Computed values

With PET-OMat-S (machine-learned potential), we obtain for TiIr2NiSi4 (space group Pm) a compression modulus of 137 GPa.

Calculations on YGaN₂ (yttrium gallium nitride) (space group P4̄m2) with PET-MAD-S 1.6 (machine-learned potential) yield a compression modulus of 140 GPa.

With SevenNet-l3i5+D3(BJ) (machine-learned potential), we obtain for InCuGa₂O₄ (indium copper gallium oxide) (space group P6̄m2) a compression modulus of 122 GPa.

Calculations on Ra₂SrP₂O₈ (space group R3̄m) with PET-MAD-S 1.6 (machine-learned potential) yield a compression modulus of 70 GPa.

Calculations on Mg₂Cd₂SeTe₃ (space group Fmm2) with GGA-PBEsol yield a compression modulus of 41 GPa.

With PET-MAD-S 1.6 (machine-learned potential), we obtain for intermetallic Ag₃Cu₃Sn₂ (space group Pmm2) a compression modulus of 96 GPa.

With PET-OMat-S (machine-learned potential), we obtain for Ga₄AlP₂Bi₃ (space group R3m) a compression modulus of 44 GPa.

With r²SCAN, we obtain for intermetallic RuCuAl (space group F4̄3m) a compression modulus of 157 GPa.

Calculations on AuCuI₂ (gold copper iodide) (space group P3m1) with PET-OMat-S (machine-learned potential) yield a compression modulus of 35 GPa.

Calculations on Be₃ZnS₂Se₂ (space group P3m1) with MACE-MPA-0 (machine-learned potential) yield a compression modulus of 80 GPa.

Calculations on TlNbC₂ (thallium niobium carbide) (space group P6₃mc) with MACE-MPA-0+D3(BJ) (machine-learned potential) yield a compression modulus of 73 GPa.

Calculations on intermetallic Mn₂FeCo₃Ni₆ (space group Pmm2) with MACE-MPA-0 (machine-learned potential) yield a compression modulus of 183 GPa.

With SevenNet-l3i5 (machine-learned potential), we obtain for Ga₃Al₃P₄As₂ (space group Pmm2) a compression modulus of 75 GPa.

Calculations on vacancy-ordered double perovskite Rb₂SeBr₆ with MACE-MPA-0 (machine-learned potential) yield a compression modulus of 11 GPa.

With Stillinger-Weber (force field), we obtain for ordered HgS₀.₇₅Te₀.₂₅ (space group Cm) a compression modulus of 60 GPa.

With r²SCAN, we obtain for ordered Si₀.₅Sn₀.₅ (space group P6₃mc) a compression modulus of 63 GPa.